Simulation summary

Y2RhPd (No. 123)
functional: r²SCAN
nearest neighbours (Y–Rh): 2.97 Å
nearest neighbours (Y–Pd): 3.02 Å

ZrGeMoO6 (No. 102)
functional: r2SCAN+U
energy above hull: 95 meV/atom
density: 5.85 g/cm³

La3Y2Ga3O12 (No. 230)
functional: HSE06
theoretical band gap: 4.79 eV

C15H16N2O6 (No. 4)
functional: HSE06
theoretical band gap: 4.65 eV

Ag4BrCl2F (No. 31)
functional: r2SCAN+rVV10
electron density of states mass: 0.36 m_e
effective density of conduction states at 300 K: 5.5e+18 per cm³
distance to the next conduction band: 1.11 eV
hole mass: 1.1 m_e
hole density of states mass: 3.4 m_e
effective density of valence states at 300 K: 1.6e+20 per cm³

Th2AsI2 (No. 164)
functional: r2SCAN+rVV10
electrons per atom (filled shells, Th 6d): 2.8
electrons per atom (filled shells, Th 5f): 0.5
band centre from the Fermi level (filled shells, Th 5f): -2.15 eV
electrons per atom (filled shells, As 4s): 1.3
band centre from the Fermi level (filled shells, As 4s): -11.31 eV
electrons per atom (filled shells, As 4p): 3.4

Cs4PbO4 (No. 14)
functional: r2SCAN+rVV10
energy above hull: 0.0 meV/atom
cohesive energy: 3.38 eV/atom
density: 5.71 g/cm³
formation energy with spin-orbit coupling: -1.408 eV/atom

Sr6P2NCl3 (No. 12)
functional: r2SCAN+rVV10
mean Bader basin volume (Sr): 19.9 Å³
mean Bader basin volume (P): 40.0 Å³
mean Bader basin volume (N): 24.4 Å³
mean Bader basin volume (Cl): 34.8 Å³

Ca2AgTeO6 (No. 1)
functional: r²SCAN
shear modulus: 37.5 GPa
Young's modulus: 100 GPa
Poisson ratio: 0.34
density: 5.16 g/cm³
hydrostatic bulk modulus: 91.5 GPa
universal anisotropy index: 1.4

Rb8I4Br3Cl (No. 166)
functional: r2SCAN+SOC
r2SCAN gap with the coupling: 4.12 eV

SrCaLa2Co (No. 123)
functional: r²SCAN
mean Bader basin volume (Sr): 33.1 Å³
mean Bader basin volume (Ca): 19.8 Å³
mean Bader basin volume (La): 41.9 Å³
mean Bader basin volume (Co): 37.0 Å³

Ca4RhPd3 (No. 123)
functional: r²SCAN
mean Bader basin volume (Ca): 13.2 Å³
mean Bader basin volume (Rh): 29.3 Å³
mean Bader basin volume (Pd): 28.5 Å³

Sc4RhZn (No. 216)
functional: r²SCAN
colour CIELAB (L*): 82
colour CIELAB (a*): -7
colour CIELAB (b*): 10
colour CIELAB (C*): 12

Fe2RhSe4 (No. 12)
functional: r2SCAN+rVV10
field gradient Vzz (Fe): 4.33 ×10²¹ V/m²
field gradient's asymmetry (Fe): 0.52
field gradient Vzz (Rh): -2.17 ×10²¹ V/m²
field gradient's asymmetry (Rh): 0.72

Ra2PoSe2 (No. 139)
functional: r2SCAN+rVV10
energy above hull: 31 meV/atom
cohesive energy: 4.01 eV/atom
density: 7.24 g/cm³
formation energy with spin-orbit coupling: -1.754 eV/atom

C12H5Cl2F4Hg2NO2 (No. 4)
functional: r2SCAN+rVV10
mean Bader charge (F): -0.68 e

TaRu2Be (No. 225)
functional: r²SCAN
states at the Fermi level: 0.76 per eV per atom

C2HK5N4 (No. 130)
functional: r2SCAN+rVV10
nearest neighbours (C–N): 1.24 Å
nearest neighbours (K–H): 2.71 Å
nearest neighbours (K–N): 2.78 Å

Lu4CoB13 (No. 128)
functional: r²SCAN
mean Bader charge (Lu): 1.73 e
mean Bader charge (Co): -0.10 e
mean Bader charge (B): -0.52 e

MgAuF5 (No. 2)
functional: r²SCAN
elastic constant (C11): 139 GPa
elastic constant (C12): 19.5 GPa
elastic constant (C13): 24.7 GPa
elastic constant (C22): 42.5 GPa
elastic constant (C23): 27.7 GPa
elastic constant (C33): 71.4 GPa

antiperovskite trisodium oxybromide
functional: r2SCAN shifted to the HSE06 gap
onset of direct absorption at 10 per μm: 4.85 eV
direct absorption at 589 nm: 0.00 per μm
efficiency of an ideal solar cell 0.5 μm thick by direct absorption: 1.7 %

Tl2ZnSiTe4 (No. 121)
functional: r2SCAN+rVV10
energy of formation: -0.34 eV/atom

Ba3In2(AsO4)4 (P21/c)
functional: r2SCAN shifted to the HSE06 gap
onset of direct absorption at 1 per μm: 5.34 eV
theoretical onset above band gap: 0.36 eV
onset of direct absorption at 10 per μm: 6.12 eV
direct absorption at 589 nm: 0.00 per μm
efficiency of an ideal solar cell 0.5 μm thick by direct absorption: 0.0 %

Nb2NiZn3 (No. 194)
functional: r²SCAN
plasma frequency: 3.18 eV
rms Fermi velocity: 2.88 ×10⁵ m/s
resistivity times mean free path: 15.8 ×10⁻¹⁶ Ω m²
lowest plasma frequency: 3.15 eV
highest plasma frequency: 3.23 eV
resistivity times mean free path along best axis: 14.1 ×10⁻¹⁶ Ω m²

NaAgCdSe2 (No. 156)
functional: r2SCAN+rVV10 shifted to the HSE06 gap
theoretical onset above band gap: 0.03 eV
onset of direct absorption at 10 per μm: 2.79 eV
direct absorption at 589 nm: 3.6 per μm
efficiency of an ideal solar cell 0.5 μm thick by direct absorption: 22.7 %

Zr2Mn3Al (No. 194)
functional: r²SCAN
volume: 16.9 Å³/atom

Sr5Cr2N7 (P-1)
functional: r²SCAN
theoretical least direct gap: 1.11 eV

ScTi2NbN4 (P2/m)
functional: r²SCAN
elastic constant (C44): 203 GPa
elastic constant (C55): 201 GPa
elastic constant (C66): 182 GPa
elastic constant (C15): -36.7 GPa
elastic constant (C25): 38.0 GPa
elastic constant (C35): 1.8 GPa

LaSc5Al3 (No. 193)
functional: r²SCAN
resistivity times mean free path along worst axis: 43.2 ×10⁻¹⁶ Ω m²

Zr2Ir3Si (No. 166)
functional: r²SCAN
mean interband ε2 from 800 to 2500 nm: 41

Ca4AuInN2 (No. 38)
functional: r²SCAN
mean Bader charge (Ca): 1.39 e
mean Bader charge (Au): -1.11 e
mean Bader charge (In): -0.44 e
mean Bader charge (N): -2.00 e

La2Au17 (No. 166)
functional: r²SCAN
mean Bader charge (La): 1.84 e
mean Bader charge (Au): -0.22 e